Computed values

[r2SCAN+U] monoclinic C6FeKLi3O12 (C2/c, No. 15): theoretical least direct gap = 2.14 eV